First-principles data

| Formula | Theory | Shortest nearest-neighbor distance across the interface [Å] | Interfacial dipole [eV] |
|---|---|---|---|
| Fm-3m Pt(111) on P63/mmc Na3As(0001), fit 2 | r2SCAN+rVV10 | 2.53 | 3.58 |
| I41/amd Sn(110) on Fm-3m ZrO2(111) | r2SCAN+rVV10 | 2.11 | 0.165 |